We ran r2SCAN meta-GGA on a (015)-oriented orthorhombic Sc₃Ni₄Ge₄ surface (#71) (spin-unpolarized) and found that its work function φ is 4.13 eV.
When the (201) surface of SrPd4P2 (P42/mnm) is calculated with r2SCAN meta-GGA, the work function φ is 3.88 eV.
We ran r2SCAN meta-GGA on Zr2V3Ni (P63/mmc) and found that its D_calc is 6.85 g/cm3, its formation energy ΔE_cp relative to the most competing phases is 27 meV/atom, its cohesive energy (E_coh) is 5.13 eV atom⁻¹ and its density of states at the Fermi level is 0.78 per eV per atom.
When sillenite Bi₁₂AlO₂₀ is calculated with r2SCAN meta-GGA, the formation energy is -1.40 eV atom⁻¹.
We ran phonons at Γ and the response to a field (r²SCAN+rVV10) on cubic ordered Mg₀.₇₅Hg₀.₂₅Se (#215) and found that its zero-frequency dielectric constant ε(0) given to AMSET is 9.2 and its effective polar-optical-phonon (POP) energy is 21 meV.
When a (310)-oriented cubic Ta₃Zn₂N surface (#213) is calculated with r2SCAN meta-GGA, the γ_surf is 2.70 J/m^2.
We ran r2SCAN meta-GGA on a (110)-oriented tetragonal Pd₂NbAl surface (#123) and found that its γ_surf is 1.82 J/m^2.
We ran r²SCAN+D4 on rhombohedral La₃Pt₄ (#148) and found that its magnetic moment is 0.00 μB per atom.
We ran r²SCAN, from the Fermi surface on cubic Ni₃Si (#221) and found that its mean plasma frequency is 1.96 eV.
We ran r2SCAN meta-GGA on orthorhombic ErCoAl₃ (#62) and found that its D_calc is 6.00 g/cm3, its formation energy ΔE_cp relative to the most competing phases is 47 meV/atom and its density of states at the Fermi level is 0.43 per eV per atom.
We ran r²SCANh on hexagonal Sm₃CuGeS₇ (#173) (remark: 4f moments left out) and found that its magnetic moment is 0.00 μB per atom.
When a (110)-oriented tetragonal Nb₈Re surface (#139) is calculated with r2SCAN meta-GGA, the work function φ is 4.58 eV.
We ran Boltzmann equation in r²SCAN+rVV10 on tetragonal Cu₂AlBSe₄ (#82) and found that its lattice thermal conductivity anisotropy ratio κ_max/κ_min at 300 K (BTE, r2SCAN) is 1.07, its smallest principal value of the lattice thermal conductivity tensor at 300 K from the Boltzmann transport equation with r²SCAN is 5.44 W/(m K), its mode-averaged phonon linewidth normalized by frequency at 300 K in r2SCAN with van der Waals corrections is 1.7 % and its average lattice thermal conductivity at 300 K from the Boltzmann transport equation with r2SCAN is 5.56 W/(m K).
When cubic Pd₃Bi₂S₂ (#199) is calculated with r2SCAN meta-GGA, the shear elastic modulus is 16 GPa and the tensile modulus is 44 GPa.
We ran r2SCAN meta-GGA on the (11-24) surface of Ni2Ga (P63/mmc) (no spin) and found that its γ_surf is 1.92 J/m^2.
Experiment gives NaSH (II, R-3m) a formation enthalpy of -0.817 eV/atom. When monoclinic NaSH (#11) is calculated with r2SCAN meta-GGA, the formation energy is -0.81 eV atom⁻¹.